Computed values

Task: estimate the r2SCAN result for I substituting for Te (site 1 of 2) in YSc2In3Te6 (C2/m) (1 in 18).
Answer: a-axis length 7.455 angstrom, lattice parameter b 12.84 angstrom, unit cell dimension c 8.417 angstrom, mean distance between the dopant and its 6 nearest neighbours 3.346 angstrom and relative change in volume per atom 0.865 %

Task: estimate the MACE-MPA-0 (machine-learned potential) result for Ti3Ni4Ge4 (Immm).
Answer: cell volume per atom 14.0 Å^3/atom

Task: estimate the TM result for the Ba3AlN3 (11-20) surface (P6_3/m) (8.0 Å thick film).
Answer: vacuum work function 2.35 eV

Q: What does r2SCAN give for Ga substituting for Mn in a sheet of VMn3Te8 (1 in 9)?
A: The DOS within ~0.4 eV of E_F is 0.405 states/eV per atom, the spin polarization near the Fermi level is 60.51 % and the maximum site-projected spin moment is 3.618 μB.

Q: What does r2SCAN give for the (101) surface of BaMn2Ge2 (I4/mmm) (3.8 Å film) (remark: doubtful: it includes the strain energy of another functional's geometry)?
A: The γ_surf is 0.94 J/m^2.

Q: What does LDA give for AlB2-type ZrB2 (P6/mmm)?
A: The DOS within ~0.4 eV of E_F is 0.101 states/eV per atom.

Task: estimate the SevenNet-0 (machine-learned potential) result for the Co2NiAl5 (100) surface (I4mm) (7.9 Å thick film).
Answer: γ_surf 1.15 J/m^2

Task: estimate the PBEsol result for Ca3Au4Ge2 (C2/m) (remark: without LO-TO splitting).
Answer: highest-frequency Γ mode without LO–TO splitting 224 cm⁻¹

Task: estimate the r2SCAN+SOC result for the Au3ZnSn3 (11-20) surface (R-3) (7.9 Å thick film) (remark: doubtful).
Answer: DOS within ~0.2 eV of E_F 0.387 states/eV per atom

Task: estimate the r2SCAN result for the (001) surface of Ti2NbSi6 (C222) (13.1 Å film).
Answer: calculated band gap 0.00 eV

Task: estimate the PET-MAD-S 1.6 (machine-learned potential) result for the Sb_Te defect (site 1 of 3) in NbW3S5Te3 (P3m1) (1 out of 12) (remark: doubtful: it includes the strain energy of another functional's geometry).
Answer: substitutional energy 0.65 eV

Q: What does PBEsol give for the neutral V_Ga defect (12-fold site) in ZrMnGa5 (P4/mmm) (28-atom supercell, referenced to the pure elements)?
A: The formation enthalpy is 1.01 eV.

Task: estimate the PBEsol result for the Ag3ZnIn3 (0001) surface (P6_3/mmc) (4.5 Å thick film) (remark: doubtful).
Answer: DOS within ~0.2 eV of E_F 0.560 states/eV per atom

Q: What does LDA give for the FePt4Pd4 (110) surface (I4/mmm) (11.6 Å thick film) (remark: doubtful: it includes the strain energy of another functional's geometry)?
A: The γ_surf is 2.12 J/m^2.

Task: estimate the TM result for the Ag_Au defect in V5Au (Cmmm) (1 out of 4) (remark: doubtful: it includes the strain energy of another functional's geometry).
Answer: substitutional energy 1.11 eV

Q: What does PBEsol give for the In2NAs (110) surface (Pmc2_1) (13.5 Å thick film)?
A: The γ_surf is 0.51 J/m^2.

Q: What does HSE06 give for the BaCu8P4 (100) surface (P-1) (10.1 Å thick film)?
A: The calculated band gap is 0.00 eV.

Task: estimate the PET-OMAD-S (machine-learned potential) result for BaMg2AuAg (I4mm).
Answer: cell volume per atom 25.0 Å^3/atom

Q: What does r2SCAN+rVV10 give for V6Cr4MoIn (Immm)?
A: The cell volume per atom is 13.2 Å^3/atom.

Task: estimate the r2SCAN result for the Cd_Ca defect in Ca2WO5 (C2) (1 out of 8).
Answer: substitutional energy 4.55 eV

Q: What does optPBE-vdW give for a neutral O interstitial in Zr3ZnIn2 (P4/mmm) (24-atom cell, from the pure elements) (remark: doubtful: it includes the strain energy of another functional's geometry)?
A: The formation enthalpy is -3.57 eV.

Q: What does r2SCAN give for the Re_Cu defect in CZTSe (Cu2ZnSnSe4) (I-42m) (1 out of 8)?
A: The a-axis length is 5.746 angstrom, the unit cell dimension c is 11.43 angstrom, the mean distance between the dopant and its 4 nearest neighbours is 2.384 angstrom and the relative change in volume per atom is 2.055 %.

Task: estimate the LDA result for a 2D sheet of CdCl2-type nickel dioxide (number of layers: 1).
Answer: reciprocal of the direction-averaged inverse hole effective mass 4.261 m_0

Q: What does LDA give for the neutral N_i defect in Ca2PtNi3 (R-3m) (24-atom supercell, referenced to the pure elements) (remark: doubtful: it includes the strain energy of another functional's geometry)?
A: The formation enthalpy is -1.47 eV.

Task: estimate the rMS-RPBEl result for the La5CoAu2 (100) surface (Pbam) (13.5 Å thick film).
Answer: DOS within ~0.2 eV of E_F 1.016 states/eV per atom

Task: estimate the EAM (force field) result for the Co3Ni3Cu (10-10) surface (P6_3/m) (11.3 Å thick film).
Answer: γ_surf 2.13 J/m^2

Q: What does PET-OMAD-S (machine-learned potential) give for Sc substituting for Al (6-fold site) in Pt2Al3 (P-3m1) (1 in 18)?
A: The substitutional energy is -0.04 eV.

Task: estimate the HISS result for the (100) surface of Ga3Al2Sb5 (C2) (9.7 Å film).
Answer: IP 5.31 eV

Q: What does r2SCAN+D3(BJ)-ATM give for the neutral V_Zn defect (site 3 of 3) in Zn6S2Se3Te (P-4m2) (24-atom supercell, referenced to the pure elements)?
A: The formation enthalpy is 3.93 eV.

Q: What does PBEsol give for TlAgMnSnBr6 (R3)?
A: The formation energy from the elements is -0.75 eV/atom.

Task: estimate the LDA result for the Co3AgCu3 (11-20) surface (R3m) (3.8 Å thick film).
Answer: DOS within ~0.2 eV of E_F 0.891 states/eV per atom and maximum site-projected spin moment 1.898 μB

Task: estimate the r2SCAN result for Y2PtIn (P4/mmm).
Answer: a-axis length 3.519 angstrom, unit cell dimension c 7.729 angstrom, density ρ 8.462 g/cm3, mean distance to the closest neighbouring atom 3.083 angstrom and min. internuclear distance 3.011 angstrom